{"compound": "AuPdY2", "space_group": "P4/mmm", "method": "r2SCAN meta-GGA", "mean imaginary dielectric constant ε₂ due to interband transitions at wavelengths of 800 to 2500 nm": 16}
{"compound": "Ga2La3Zn", "space_group": "P4/mmm", "method": "r2SCAN meta-GGA", "mean imaginary dielectric constant ε₂ due to interband transitions at wavelengths of 800 to 2500 nm": 37}
{"compound": "B7RuZr3", "space_group": "Cmcm", "method": "r2SCAN meta-GGA", "mean imaginary dielectric constant ε₂ due to interband transitions at wavelengths of 800 to 2500 nm": 34}
{"compound": "B4TiY", "space_group": "P6/mmm", "method": "r2SCAN meta-GGA", "mean imaginary dielectric constant ε₂ due to interband transitions at wavelengths of 800 to 2500 nm": 7.1}
{"compound": "ScNbNi6", "space_group": "Pmm2", "method": "r2SCAN meta-GGA", "mean imaginary dielectric constant ε₂ due to interband transitions at wavelengths of 800 to 2500 nm": 46}
{"compound": "TiRh4Ga3", "space_group": "P4/mmm", "method": "r2SCAN meta-GGA", "mean imaginary dielectric constant ε₂ due to interband transitions at wavelengths of 800 to 2500 nm": 18}
{"compound": "LaMnNiP2", "space_group": "I-4m2", "method": "r2SCAN meta-GGA", "mean imaginary dielectric constant ε₂ due to interband transitions at wavelengths of 800 to 2500 nm": 22}
{"compound": "Rh5Si2SnY2", "space_group": "P4/mbm", "method": "r2SCAN meta-GGA", "mean imaginary dielectric constant ε₂ due to interband transitions at wavelengths of 800 to 2500 nm": 25}
{"compound": "As2Ba2Bi", "space_group": "Immm", "method": "r2SCAN+rVV10", "mean imaginary dielectric constant ε₂ due to interband transitions at wavelengths of 800 to 2500 nm": 12}
{"compound": "P2Pd2Y", "space_group": "P4/nmm", "method": "r2SCAN meta-GGA", "mean imaginary dielectric constant ε₂ due to interband transitions at wavelengths of 800 to 2500 nm": 32}
{"compound": "CdLuSn", "space_group": "I4/mmm", "method": "r2SCAN meta-GGA", "mean imaginary dielectric constant ε₂ due to interband transitions at wavelengths of 800 to 2500 nm": 27}
{"compound": "AlBaGaSr", "space_group": "Amm2", "method": "r2SCAN meta-GGA", "mean imaginary dielectric constant ε₂ due to interband transitions at wavelengths of 800 to 2500 nm": 18}
{"compound": "GaTaZr", "space_group": "Ima2", "method": "r2SCAN meta-GGA", "mean imaginary dielectric constant ε₂ due to interband transitions at wavelengths of 800 to 2500 nm": 35}
{"compound": "KIr4O8", "space_group": "I4/m", "method": "r2SCAN meta-GGA", "mean imaginary dielectric constant ε₂ due to interband transitions at wavelengths of 800 to 2500 nm": 6.5}
{"compound": "Hf2RuZn", "space_group": "P4/mmm", "method": "r2SCAN meta-GGA", "mean imaginary dielectric constant ε₂ due to interband transitions at wavelengths of 800 to 2500 nm": 30}
{"compound": "AgIn3La4", "space_group": "P4/mmm", "method": "r2SCAN meta-GGA", "mean imaginary dielectric constant ε₂ due to interband transitions at wavelengths of 800 to 2500 nm": 37}